Simulation summary

1. Ge, pressure: 3 GPa: CHGNet 0.3.0 (machine-learned potential) C11 75.78 GPa, C12 71.90 GPa, C44 0.20 GPa [expt.: Ge (Fd-3m) at ambient pressure: C12 = 48.3 GPa (single crystal, 298 K, adiabatic); Ge (cubic, Fd-3m) at ambient pressure: C11 = 128.5 GPa (298 K); Ge (diamond, Fd-3m) at ambient pressure: C44 = 68 GPa (300 K)]
2. L10 NiPt in P4/mmm: GGA-PBEsol (remark: doubtful) C11 413.5 GPa, Poisson's ratio (Voigt–Reuss–Hill average) 0.318, aggregate compressional wave velocity V_P 4.849 km s⁻¹
3. V4P in Pm-3m: PET-MAD-S 1.6 (machine-learned potential) C11 288.9 GPa, C12 101.3 GPa, C44 -30.77 GPa
4. Sr2TiLaO6 in Fm-3m: MACE-MPA-0 (machine-learned potential) C11 202.6 GPa, C12 56.39 GPa, C44 -88.27 GPa
5. Zn4ZrN2As2 in P4/mmm: GGA-PBEsol (remark: doubtful: the cell is unstable against strain in DFT) C11 133.8 GPa, C12 161.6 GPa, C13 91.59 GPa, C33 142.0 GPa, C44 49.27 GPa
6. CoCuAl6 in P-6m2: PET-OMat-S (machine-learned potential) C11 131.9 GPa, C12 142.3 GPa, C13 53.80 GPa, C33 183.9 GPa, C44 25.79 GPa
7. TiNbO4 in P-4m2: SevenNet-l3i5 (machine-learned potential) C11 275.1 GPa, C12 232.7 GPa, C13 70.04 GPa, C33 190.7 GPa, C44 -360.0 GPa
8. WPdGe in P4/nmm: PET-OMAD-S (machine-learned potential) C11 216.8 GPa, C12 200.6 GPa, C13 127.9 GPa, C33 340.2 GPa, C44 -37.24 GPa
9. Au2NiAg in F-43m: EAM (force field) (remark: doubtful: the cell is unstable against strain in DFT) C11 120.4 GPa, C12 141.4 GPa, C44 52.90 GPa
10. InAlPCl in R3m: vdW-DF-cx C11 -544.4 GPa, C12 649.5 GPa, C13 15.07 GPa, C33 34.20 GPa, C44 -7.29 GPa
11. BaMo2As2 in I4/mmm: optB88-vdW (remark: doubtful: the cell is unstable against strain in DFT) C11 108.3 GPa, C12 120.7 GPa, C13 60.70 GPa, C33 125.2 GPa, C44 34.71 GPa
12. Zn2SnSiO6 in R3: MACE-MPA-0 (machine-learned potential) C11 287.8 GPa, C12 123.8 GPa, C13 51.73 GPa, C33 187.1 GPa, C44 4.69 GPa